Simulation summary

- single gas-phase pair of neutral Al and Cl atoms, lowest electronic state found, the interaction energy over the bare nuclei's repulsion: scalar-relativistic r2SCAN (remark: not checked against measurements) φ(r = 0.125 Å) 0.437, φ(r = 0.15 Å) 0.385, φ(r = 0.2 Å) 0.298, φ(r = 0.25 Å) 0.234, φ(r = 0.3 Å) 0.189, φ(r = 0.35 Å) 0.158
- single gas-phase pair of neutral Mg and P atoms, lowest electronic state found, the interaction energy over the bare nuclei's repulsion: scalar-relativistic r2SCAN (remark: not checked against measurements) φ(r = 0.125 Å) 0.447, φ(r = 0.15 Å) 0.396, φ(r = 0.2 Å) 0.311, φ(r = 0.25 Å) 0.244, φ(r = 0.3 Å) 0.195, φ(r = 0.35 Å) 0.160
- single gas-phase pair of neutral Y and Os atoms, lowest electronic state found, the interaction energy over the bare nuclei's repulsion: scalar-relativistic r2SCAN (remark: not checked against measurements) φ(r = 0.8 Å) 0.0116, φ(r = 0.9 Å) 0.00781, φ(r = 1 Å) 0.00523
- single gas-phase pair of neutral B and Pt atoms, lowest electronic state found, the interaction energy over the bare nuclei's repulsion: scalar-relativistic r2SCAN (remark: not checked against measurements; lacks spin-orbit coupling, which matters here) φ(r = 0.8 Å) 0.0166, φ(r = 0.9 Å) 0.0106, φ(r = 1 Å) 0.00648, φ(r = 1.1 Å) 0.00369, φ(r = 1.2 Å) 0.00176, φ(r = 1.3 Å) 0.000404
- single gas-phase pair of neutral Si and Pb atoms, lowest electronic state found, the interaction energy over the bare nuclei's repulsion: scalar-relativistic r2SCAN (remark: not checked against measurements; lacks spin-orbit coupling, which matters here) φ(r = 1.6 Å) 0.000926, φ(r = 1.8 Å) 0.000294, φ(r = 2 Å) -5.42e-05, φ(r = 2.2 Å) -0.000268
- single gas-phase pair of neutral Br and Hg atoms, lowest electronic state found, the interaction energy over the bare nuclei's repulsion: scalar-relativistic r2SCAN (remark: not checked against measurements) φ(r = 0.8 Å) 0.0123, φ(r = 0.9 Å) 0.00854, φ(r = 1 Å) 0.00589, φ(r = 1.1 Å) 0.00409, φ(r = 1.2 Å) 0.00286, φ(r = 1.3 Å) 0.00200
- single gas-phase pair of neutral Br and Nb atoms, lowest electronic state found, the interaction energy over the bare nuclei's repulsion: scalar-relativistic r2SCAN (remark: not checked against measurements) φ(r = 1.3 Å) 0.00324, φ(r = 1.4 Å) 0.00222, φ(r = 1.5 Å) 0.00148, φ(r = 1.6 Å) 0.000938, φ(r = 1.8 Å) 0.000229, φ(r = 2 Å) -0.000171
- single gas-phase pair of neutral Sc and Te atoms, lowest electronic state found, the interaction energy over the bare nuclei's repulsion: scalar-relativistic r2SCAN (remark: not checked against measurements) φ(r = 1.2 Å) 0.00610, φ(r = 1.3 Å) 0.00444, φ(r = 1.4 Å) 0.00324, φ(r = 1.5 Å) 0.00233, φ(r = 1.6 Å) 0.00161, φ(r = 1.8 Å) 0.000566
- an isolated pair of neutral Ne and Co atoms, lowest electronic state found, the interaction energy over the bare nuclei's repulsion: scalar-relativistic r2SCAN (remark: not checked against measurements; r2SCAN's free Co atom has a configuration that isn't the lowest in CCSD(T)) φ(r = 0.7 Å) 0.0312, φ(r = 0.8 Å) 0.0224, φ(r = 0.9 Å) 0.0158, φ(r = 1 Å) 0.0109, φ(r = 1.1 Å) 0.00735, φ(r = 1.2 Å) 0.00492
- single gas-phase pair of neutral Mg and Te atoms, lowest electronic state found, the interaction energy over the bare nuclei's repulsion: scalar-relativistic r2SCAN (remark: not checked against measurements) φ(r = 1.2 Å) 0.00621, φ(r = 1.3 Å) 0.00460, φ(r = 1.4 Å) 0.00341, φ(r = 1.5 Å) 0.00248, φ(r = 1.6 Å) 0.00175, φ(r = 1.8 Å) 0.000691
- an isolated pair of neutral C and Re atoms, lowest electronic state found, the interaction energy over the bare nuclei's repulsion: scalar-relativistic r2SCAN (remark: not checked against measurements) φ(r = 0.5 Å) 0.0527, φ(r = 0.6 Å) 0.0350, φ(r = 0.7 Å) 0.0232
- single gas-phase pair of neutral C and Cr atoms, lowest electronic state found, the interaction energy over the bare nuclei's repulsion: scalar-relativistic r2SCAN (remark: not checked against measurements) φ(r = 0.1 Å) 0.502, φ(r = 0.125 Å) 0.439, φ(r = 0.15 Å) 0.386, φ(r = 0.2 Å) 0.299, φ(r = 0.25 Å) 0.232, φ(r = 0.3 Å) 0.182
- single gas-phase pair of neutral Ne and Ta atoms, lowest electronic state found, the interaction energy over the bare nuclei's repulsion: scalar-relativistic r2SCAN (remark: not checked against measurements; lacks spin-orbit coupling, which matters here) φ(r = 0.8 Å) 0.0147, φ(r = 0.9 Å) 0.0102, φ(r = 1 Å) 0.00725, φ(r = 1.1 Å) 0.00515, φ(r = 1.2 Å) 0.00365, φ(r = 1.3 Å) 0.00257
- single gas-phase pair of neutral Co and Re atoms, lowest electronic state found, the interaction energy over the bare nuclei's repulsion: scalar-relativistic r2SCAN (remark: not checked against measurements) φ(r = 0.7 Å) 0.0170, φ(r = 0.8 Å) 0.0108, φ(r = 0.9 Å) 0.00696
- an isolated pair of neutral Mn and Ag atoms, lowest electronic state found, the interaction energy over the bare nuclei's repulsion: scalar-relativistic r2SCAN (remark: not checked against measurements) φ(r = 0.6 Å) 0.0364, φ(r = 0.7 Å) 0.0234, φ(r = 0.8 Å) 0.0156, φ(r = 0.9 Å) 0.0107, φ(r = 1 Å) 0.00752, φ(r = 1.1 Å) 0.00536
- single gas-phase pair of neutral Se and Rh atoms, lowest electronic state found, the interaction energy over the bare nuclei's repulsion: scalar-relativistic r2SCAN (remark: not checked against measurements) φ(r = 0.3 Å) 0.129, φ(r = 0.35 Å) 0.100, φ(r = 0.4 Å) 0.0805, φ(r = 0.45 Å) 0.0652, φ(r = 0.5 Å) 0.0515, φ(r = 0.6 Å) 0.0332